At the transition-state theory with Eckart tunneling on ωB97M-V//ωB97X-D3(BJ) level, the gas-phase abstraction reaction of AlH(CH₃)₂ with OH to give AlH(CH₂)(CH₃) and H₂O (remark: in ωB97M-V at 300 °C it's limited by collisions, so only an upper bound; overstated, as the saddle lies below the reactants; the pair may be trapped as a complex) shows a log10(k∞/k_coll) at 100 °C of 0.0, a log10(k∞/k_coll) at 200 °C of 0.0, a log10(k∞/k_coll) at 300 °C of 0.0 and a log10(k∞/k_coll) at 400 °C of 0.0.

According to r²SCAN molecular dynamics, one impact of a neutral 25 eV Ar atom on chlorinated monoclinic HfO2(-111), with 2.3 terminal Cl and 6.9 bridging Cl per nm² (incident along the normal, aimed at a point 0.1 Å from the highest atom, which is Cl, on a line that passes 0.07 Å from Cl 2.1 Å above the top and 0.70 Å from Hf 0.2 Å below the top, slab at 0 K, depths below the host's highest atom, negative above it) (remark: one trajectory, not a mean) has a distance between the projectile and the closest atom at time 78.6 fs of 3.62 angstrom, a distance between the projectile and the closest atom at time 115.4 fs of 3.64 angstrom, a distance between the projectile and the closest atom at time 154.4 fs of 3.81 angstrom and a distance between the projectile and the closest atom at time 193.4 fs of 3.98 angstrom.

At the r²SCAN+rVV10 level, a shorted capacitor of tetragonal (P4mm) KNbO3 (001) between Ir(001) electrodes (17 cation planes thick, ending in NbO2, fcc Ir strained to fit the film, abrupt single-domain model, planes counted from the interface that the polarization points away from) (remark: not checked against measurements) shows a polar cation–anion offset (out of plane, cation plane no. 13) of 0.10 angstrom, a polar cation–anion offset (out of plane, cation plane no. 14) of 0.05 angstrom, a polar cation–anion offset (out of plane, cation plane no. 15) of 0.07 angstrom, a polar cation–anion offset (out of plane, cation plane no. 16) of -0.01 angstrom and a polar cation–anion offset (out of plane, cation plane no. 17) of 0.12 angstrom.

At the HSE06 on r²SCAN geometries level, a PKA on the N sublattice of Si₃N₄ (trisilicon tetranitride) (β-Si3N4 structure, on a threefold axis, bonded to 3 Si, 182-atom cell at 0 K, kicked along [-0.81 1 -0.19 -0.42], 18° from pointing at a bonded neighbour, on a line that passes 0.6 Å from the Si atom 1.6 Å ahead, one trajectory after a recoil of 32.6 eV) (remark: not checked against measurements) shows a highest potential energy of any trajectory frame, referenced to the ideal crystal of 26.36 eV.

At the LAK on r²SCAN geometries level, an In atom (bonded to 6 O; 3.65 Å from the defect) at an O vacancy (charge 0; the missing O was bonded to 2 In and 1 Ga; nearest metals Ga at 1.7 Å, In at 1.9 Å, In at 2.7 Å, In at 3.5 Å and In at 3.6 Å) in am-InGaZnO₄ (remark: such values missed their lab check, which had only other elements; a learned potential made the glass) shows a C_Q(¹¹⁵In) of 137 MHz.

According to transition-state theory on RPBE with r²SCAN+rVV10's prefactor, an isolated Ir adatom at the A-type step (square microfacet) of Cu(111) (remark: the same calculation in r2SCAN+rVV10 missed its lab check on barriers; the adatom is metastable, as it's lower once it enters or rearranges the surface; only a scale, as the barrier is under 3 kT) has a rate constant k(400 °C) per path for terrace hops of 1.7e+11 s⁻¹.

At the transition-state theory on rev-vdW-DF2//r²SCAN+rVV10 level, bis(ethylcyclopentadienyl)ruthenium adsorbed on a full inhibitor layer of N,N-dimethylaniline (bound by PhNMe2 → C8H10N* + ½ H2; 1.9 per nm²) on bare ruthenium(0001) (in-plane cell area 1.57 nm², pressure of the gas 10 Pa) (remark: not checked against measurements; with estimated vibrations) shows a lg θeq for molecular adsorption at 250 °C, with no reactions considered of -8.1.

At the TASK level, a onefold-coordinated O atom bonded to a single Si near the interface of amorphous SiO₂ on monolayer MoS₂ (within non-crystalline SiO₂, 0.5 Å from interface no. 1) (remark: one site in one model; shallow levels aren't counted; includes a wider rearrangement of the stack) shows a stable defect charge at EF = EV of 1L-MoS₂ of 1 e and an equilibrium charge state (EF at the 1L-MoS₂ CBM) of -1 e.

At the a collision-limit estimate on ωB97M-V//PBE0-D3(BJ) level, the gas-phase reaction SnH2(thf) → SnH2 + THF (thf: tetrahydrofuran) (remark: not checked against measurements) shows an upper-bound log10 k(p→∞) at 200 °C, with k in s⁻¹ of 8.9, an upper-bound log10 k(p→∞) at 300 °C, with k in s⁻¹ of 10.3 and an upper-bound log10 k(p→∞) at 400 °C, with k in s⁻¹ of 11.2.

According to HSE, D022 TaNi₃ (crystal structure from r2SCAN) has a ρλ along the a axis at constant λ of 11.8 ×10⁻¹⁶ Ω m², a ρ₀λ product along c (constant mean free path approximation) of 18.4 ×10⁻¹⁶ Ω m² and a ρ·λ (constant-MFP model, with ρ taken as 3/Tr σ) of 13.4 ×10⁻¹⁶ Ω m².

According to r²SCAN+rVV10, the removal of one surface atom as Ge(g) on germanium (100) surface, initially bare with p(2×2) buckled dimers, with 9.4 × 10¹⁴ N atoms/cm² adsorbed (1.28 nm² supercell) (remark: not checked against measurements; a rebuilt layer, which a real surface needn't reach; an upper bound) has a removal energy of the most easily removed site found, with surface species providing any ligands of 5.82 eV.

According to LAK + Boltzmann transport with a constant mean free path, tetragonal LaI₂ (lanthanum diiodide) (#139) (crystal structure from r2SCAN) (remark: the same calculation in r2SCAN missed its lab check; without dispersion, so weakly bound layers or chains may lie too far apart; the mean Hall coefficient's sign depends on the scattering that is assumed; so anisotropic that a polycrystal's value can lie far from the mean; numerically unsure, as it hardly conducts in one direction) has an ordinary Hall coefficient for B ∥ a and ωcτ ≪ 1 at 295 K (RH < 0 for electrons) of 3.88 ×10⁻¹⁰ m³/C, a RH (ordinary, B → 0, B ∥ c, T = 295 K, negative if electron-like) of 6.23 ×10⁻¹⁰ m³/C and an ordinary ⟨RH⟩ (295 K, B → 0, orientation average) of 4.66 ×10⁻¹⁰ m³/C.

At the r²SCAN-D4//ωB97X-D3(BJ) level, gaseous MoH2Cl2 (name: dichlorodihydridomolybdenum) (remark: not checked against measurements; a ground state's spin is unsure) shows an adiabatic ionisation energy to the rearranged cation of 8.77 eV.

According to ωB97M-V/SMD//B3LYP-D4 with 12 explicit outer waters, the ligand exchange [ZrCl(OH)₃(H₂O)₂] + Cl⁻ + H⁺ ⇌ [ZrCl₂(OH)₂(H₂O)₂] + H₂O in water (remark: not checked against measurements, and ωB97M-V/SMD's mean absolute error on binding constants is 1.8 log units) has a log10 equilibrium constant (25 °C) of 0.5 and a standard reaction free energy ΔG° at 25 °C of -2.9 kJ/mol.

According to LC-ωPBE-D3(BJ)/SMD//B3LYP-D4 with no outer waters, the transformation of the [GaF₃(H₂O)₃] octahedron into the [GaF₃(H₂O)₂] trigonal bipyramid in water (spin multiplicity 1 for both) (water gained or lost referenced to the liquid) (remark: not checked against measurements) has a Gibbs energy change under standard-state conditions at 25 °C of 2.8 kJ/mol.

At the optB88-vdW//r²SCAN+rVV10 level, the reaction MoCp2H2 → MoH(C5H5)2* + H* (MoCp2H2 = bis(cyclopentadienyl)dihydridomolybdenum) at a full inhibitor layer of acetic acid (bound by AcOH → C2H3O* + O* + ½ H2; 3.9 per nm²), less one molecule per cell, on bare molybdenum(110) (surface cell area 1.54 nm²) (remark: not checked against measurements; the inhibitors move aside, over an unknown barrier) shows an adsorbed-product state energy with respect to the isolated reactants of -0.91 eV.

At the r²SCAN+rVV10 level, the ligand transfer O* + Hacac → O-H* + acac*, which hands acac to a top Ti atom (originally bonded to 5 O) on bare anatase TiO₂(101) (1.55 nm² supercell) shows a Bader charge of the reacting Ti at the TS of 2.32 e and a Bader charge of the reacting H at the TS of 0.65 e.

According to r²SCAN+rVV10//rev-vdW-DF2, SiBrCl* → SiBr* + Cl* on the Si-terminated (10-11) surface of hexagonal MoSi₂ (remark: the same calculation in rev-vdW-DF2 missed its lab check) has a transition-state energy relative to the adsorbed reactant of 0.30 eV.

According to PBE0-D3(BJ)//ωB97X-D3(BJ), gas-phase negative ion formation via e⁻ + ZrCl₂(NH₂)₂ → ZrCl(NH₂)₂⁻ + Cl (remark: not checked against measurements) has a thermochemical threshold at 0 K of 4.69 eV.

At the RPBE//rev-vdW-DF2 level, SiHCl3 adsorbed on W(110) (remark: the same calculation in rev-vdW-DF2 missed its lab check; some starts fell apart, so it may be short-lived) shows an Ead (negative = bound) of 0.60 eV and a ΔEf (vs. HCl(g), SiH₄(g), H₂(g)) of -1.54 eV.

According to PBEsol + Boltzmann transport, P21/m AuAl(010) under a thin melt-quenched Al2O3 layer (layer of 50 atoms per nm², mean of 2 samples, 160 Å² surface cell, cell with β = 92°) (remark: the same calculation in r2SCAN missed its lab check on pure metals; a learned potential made the layer; a wider cell would probably scatter more) has a fraction of drift momentum lost in surface scattering, 1 - p (0 if specular) of 0.712, an excess resistivity × film thickness per surface, thick-film limit, mean over current directions of 14.29 μΩ cm nm, an excess resistivity × film thickness per surface, thick-film limit, for current flow along [100] of 18.45 μΩ cm nm and an added resistivity times thickness per surface of a thick film (current perpendicular to [100]) of 10.11 μΩ cm nm.

According to HSE, Cl_i in a-In-Ga-Zn-O (In:Ga:Zn = 1:3:6) (at a site where it rests at charge -1 as a chloride ion, with Cl bonded to Zn at 2.53 Å, Ga at 2.58 Å, Zn at 2.71 Å, Zn at 2.77 Å, In at 2.84 Å, Fermi level at the conduction band minimum, against ½Cl2) (remark: a learned potential made the glass; not checked against measurements; one site in one model) has a charged-state formation energy (q = -1) of -0.81 eV.

According to r²SCAN-D4//ωB97X-D3(BJ), the gas-phase dissociation Mo(iPrCp)2H2 → Mo(iPrCp)H2 + iPrCp (remark: not checked against measurements) has a BDE at 0 K of 4.76 eV.

At the GGA-PBEsol level, an ordered alloy with C on 1 of 32 Si sites in Si (Fd-3m) (neutral Si31C cell of symmetry I-43m, in tension along [111], other stresses relaxed) (remark: past the peak, where the crystal may have given way) shows a true stress in tension at 14.7% strain of 16.5 GPa.